With HSE06, we obtain for wurtzite Ga0.75Sc0.25N alloyed with Y at 4.17% of the cation sites (σ = 0, monodomain, single SQS configuration, Ga34Sc12Y2N48) (remark: the same calculation in r2SCAN+rVV10 missed its lab check) a piezoelectric strain coefficient d33 of 10.4 pm/V, a piezoelectric strain coefficient d31 of -4.1 pm/V, a piezoelectric strain coefficient d15 of -3.3 pm/V and a d33,f piezo coefficient of a clamped thin film (c-axis direction) of 6.57 pm/V.
With HSE06, we obtain for wurtzite GaN alloyed with Sc at 50% of the cation sites (σ = 0, monodomain, single SQS configuration, Ga24Sc24N48) (remark: the same calculation in r2SCAN+rVV10 missed its lab check) a piezoelectric strain coefficient d33 of 35.2 pm/V, a piezoelectric strain coefficient d31 of -12.2 pm/V, a piezoelectric strain coefficient d15 of -2.1 pm/V and a d33,f piezo coefficient of a clamped thin film (c-axis direction) of 15.57 pm/V.
With LDA, we obtain for polar orthorhombic HfO2 containing Sn on 6.25% of cation sites and uncompensated V_O on 3.12% of O sites (at zero stress, single quasirandom Hf30Sn2O62 supercell without domain walls, tensor axes: 1 long axis, 3 along P (P = 0 in fluorite)) (remark: not checked against measurements) a piezoelectric strain coefficient d33 of -2.1 pm/V, a piezoelectric strain coefficient d31 of -2.1 pm/V, a piezoelectric strain coefficient d32 of -2.8 pm/V, a piezoelectric strain coefficient d15 of -2.4 pm/V, a piezoelectric strain coefficient d24 of 7.2 pm/V and a d33,f piezo coefficient of a clamped thin film (c-axis direction) of -3.72 pm/V.
Calculations on ZrO2 (polar orthorhombic Pca2₁) doped with In on 12.5% of the cation sublattice and charge-balanced by vacancies on 3.12% of O sites (at zero stress, single quasirandom Zr28In4O62 supercell without domain walls, tensor axes: 1 long axis, 3 along P (P = 0 in fluorite)) with PBEsol (remark: not checked against measurements) yield a piezoelectric strain coefficient d33 of -2.2 pm/V, a piezoelectric strain coefficient d31 of -2.7 pm/V, a piezoelectric strain coefficient d32 of -2.5 pm/V, a piezoelectric strain coefficient d15 of -2.3 pm/V, a piezoelectric strain coefficient d24 of 10.1 pm/V and a d33,f piezo coefficient of a clamped thin film (c-axis direction) of -3.87 pm/V.
Calculations on wurtzite Al0.75Sc0.25N with C and O substituting for 4.17% and 4.17% of the anions, respectively (σ = 0, monodomain, single SQS configuration, Al36Sc12C2N44O2) with r²SCAN (remark: the same calculation in r2SCAN+rVV10 missed its lab check) yield a piezoelectric strain coefficient d33 of 16.1 pm/V, a piezoelectric strain coefficient d31 of -5.7 pm/V, a piezoelectric strain coefficient d15 of -2.2 pm/V and a d33,f piezo coefficient of a clamped thin film (c-axis direction) of 10.13 pm/V.
Calculations on polar orthorhombic (Pca21) Hf0.5Zr0.5O2 with Be on 3.12% of the cation sites and compensating vacancies on 1.56% of the O sites (stress-free, one quasi-random Zr16Hf15BeO63 cell, single domain, axis 1 the long one and 3 along the polarization as counted from fluorite) with LDA (remark: not checked against measurements) yield a piezoelectric strain coefficient d33 of -3.0 pm/V, a piezoelectric strain coefficient d31 of -0.7 pm/V, a piezoelectric strain coefficient d32 of -2.6 pm/V, a piezoelectric strain coefficient d15 of -1.7 pm/V, a piezoelectric strain coefficient d24 of 8.8 pm/V and a d33,f piezo coefficient of a clamped thin film (c-axis direction) of -4.13 pm/V.
Calculations on wurtzite Ga0.75Sc0.25N with B on 2.08% of the cation sites (stress-free, one quasi-random Ga35Sc12BN48 cell, single domain) with HSE06 (remark: the same calculation in r2SCAN+rVV10 missed its lab check) yield a piezoelectric strain coefficient d33 of 8.3 pm/V, a piezoelectric strain coefficient d31 of -3.3 pm/V, a piezoelectric strain coefficient d15 of -2.7 pm/V and a d33,f piezo coefficient of a clamped thin film (c-axis direction) of 5.40 pm/V.
Calculations on aluminum-substituted HfO2 in the polar oIII phase (Pca2_1, 12.5 cat.% dopant aggregated on neighboring cation sites, compensated by V_O on 3.12% of the O sublattice) (zero external stress, Hf28Al4O62 periodic cell, one domain, index 1 for the long axis and 3 for the polar axis, pointing along P relative to fluorite) with r2SCAN+rVV10 (remark: not checked against measurements) yield a piezoelectric strain coefficient d33 of -3.0 pm/V, a piezoelectric strain coefficient d31 of -3.4 pm/V, a piezoelectric strain coefficient d32 of -0.7 pm/V, a piezoelectric strain coefficient d15 of -3.7 pm/V, a piezoelectric strain coefficient d24 of 5.1 pm/V and a d33,f piezo coefficient of a clamped thin film (c-axis direction) of -4.03 pm/V.
Calculations on wurtzite GaN with Li on 8.33% of the cation sites and P on 8.33% of the cation sites (stress-free, one quasi-random Ga40Li4P4N48 cell, single domain) with HSE06 (remark: the same calculation in r2SCAN+rVV10 missed its lab check; functionals disagree widely) yield a piezoelectric strain coefficient d33 of 1.7 pm/V and a d33,f piezo coefficient of a clamped thin film (c-axis direction) of 0.99 pm/V.
Calculations on wurtzite GaN with Li on 2.08% of the cation sites and Hf on 4.17% of the cation sites (stress-free, one quasi-random Ga45Hf2LiN48 cell, single domain) with PBEsol (remark: the same calculation in r2SCAN+rVV10 missed its lab check) yield a piezoelectric strain coefficient d33 of 3.6 pm/V, a piezoelectric strain coefficient d31 of -1.8 pm/V, a piezoelectric strain coefficient d15 of -3.3 pm/V and a d33,f piezo coefficient of a clamped thin film (c-axis direction) of 2.57 pm/V.
Calculations on wurtzite ZnO alloyed with Li and Sc at 16.7% and 16.7% of the cation sites, respectively (σ = 0, monodomain, single SQS configuration, Zn32Li8Sc8O48) with r2SCAN+rVV10 (remark: this method missed its lab check) yield a piezoelectric strain coefficient d33 of 44.1 pm/V, a piezoelectric strain coefficient d31 of -17.3 pm/V, a piezoelectric strain coefficient d15 of -9.9 pm/V and a d33,f piezo coefficient of a clamped thin film (c-axis direction) of 17.78 pm/V.
Calculations on wurtzite ZnO alloyed with Li and In at 8.33% and 8.33% of the cation sites, respectively (σ = 0, monodomain, single SQS configuration, Zn40Li4In4O48) with r²SCAN (remark: the same calculation in r2SCAN+rVV10 missed its lab check) yield a piezoelectric strain coefficient d33 of 15.9 pm/V, a piezoelectric strain coefficient d31 of -7.4 pm/V, a piezoelectric strain coefficient d15 of -13.7 pm/V and a d33,f piezo coefficient of a clamped thin film (c-axis direction) of 7.57 pm/V.
Calculations on wurtzite Al0.83Sc0.17N alloyed with Gd at 16.7% of the cation sites (σ = 0, monodomain, single SQS configuration, Al32Sc8Gd8N48) with LDA (remark: the same calculation in r2SCAN+rVV10 missed its lab check) yield a piezoelectric strain coefficient d33 of 20.0 pm/V, a piezoelectric strain coefficient d31 of -8.0 pm/V, a piezoelectric strain coefficient d15 of -4.6 pm/V and a d33,f piezo coefficient of a clamped thin film (c-axis direction) of 10.55 pm/V.
With r2SCAN+rVV10, we obtain for Hf0.5Zr0.5O2 (polar orthorhombic Pca2₁) doped with Y on 12.5% of the cation sublattice and charge-balanced by vacancies on 3.12% of O sites (at zero stress, single quasirandom Hf14Zr14Y4O62 supercell without domain walls, tensor axes: 1 long axis, 3 along P (P = 0 in fluorite)) (remark: not checked against measurements; functionals disagree widely) a piezoelectric strain coefficient d33 of -1.2 pm/V and a d33,f piezo coefficient of a clamped thin film (c-axis direction) of -1.68 pm/V.
Calculations on Pca21-phase ZrO2 with V on 12.5% and vacancies on 3.12% of the cation sites, the vacancies compensating the dopant charge (at zero stress, single quasirandom Zr27V4O64 supercell without domain walls, tensor axes: 1 long axis, 3 along P (P = 0 in fluorite)) with PBEsol (remark: not checked against measurements; uncertain, as one strain is very soft) yield a piezoelectric strain coefficient d33 of -2.4 pm/V, a piezoelectric strain coefficient d31 of -4.0 pm/V, a piezoelectric strain coefficient d32 of -3.2 pm/V, a piezoelectric strain coefficient d15 of -5.2 pm/V and a piezoelectric strain coefficient d24 of 14.6 pm/V.